DFT results

crystal, space group, case, method, remark, result
cubic ScLaAgCu, F-43m, -, DFT (r2SCAN), -, density of electronic states g(E) within roughly 0.2 eV on either side of the Fermi level 0.774 states/eV per atom; orientationally averaged unscreened plasma frequency 4.390 eV; direction-averaged resistivity scaling figure of merit (ρ_0λ) 12.36 10⁻¹⁶ Ω m²
tetragonal In4BiSb3, I4mm, under an applied pressure of 2 GPa, sX-LDA, -, density of electronic states g(E) within roughly 0.2 eV on either side of the Fermi level 0.224 states/eV per atom
LuCo2Ge2, I4/mmm, -, BLYP, -, density of electronic states g(E) within roughly 0.2 eV on either side of the Fermi level 0.770 states/eV per atom
Fe2O5, C2/m, -, DFT (LDA), not the ground state, density of electronic states g(E) within roughly 0.2 eV on either side of the Fermi level 0.872 states/eV per atom; spin polarization near E_F -2.86 %; highest spin moment of any atom 0.466 Bohr magnetons
rhombohedral ZnSiAs2, R3m, -, v2-sregTM, -, density of electronic states g(E) within roughly 0.2 eV on either side of the Fermi level 0.121 states/eV per atom
WMo, R3, -, LAK, -, density of electronic states g(E) within roughly 0.2 eV on either side of the Fermi level 0.347 states/eV per atom
La2Pd2SnAs, P-6m2, at 2 GPa, hybrid DFT (HSE06), -, density of electronic states g(E) within roughly 0.2 eV on either side of the Fermi level 0.409 states/eV per atom
tetragonal CaAuAlSi2, I-4m2, -, AM05, -, density of electronic states g(E) within roughly 0.2 eV on either side of the Fermi level 0.251 states/eV per atom
tetragonal LaTiSiGe2, I-4m2, -, hybrid DFT (HSE06), -, density of electronic states g(E) within roughly 0.2 eV on either side of the Fermi level 0.490 states/eV per atom
hexagonal Co3N, -, -2.25% biaxial strain parallel to (11-20), DFT (r2SCAN), -, density of electronic states g(E) within roughly 0.2 eV on either side of the Fermi level 0.913 states/eV per atom; spin polarization near E_F -62.89 %; highest spin moment of any atom 1.282 Bohr magnetons
trigonal Pt2CuAl6, P-3m1, -, rVV10, -, density of electronic states g(E) within roughly 0.2 eV on either side of the Fermi level 0.346 states/eV per atom
Y3Ru2Au, P4/mmm, -, hybrid DFT (HSE06), doubtful, density of electronic states g(E) within roughly 0.2 eV on either side of the Fermi level 0.411 states/eV per atom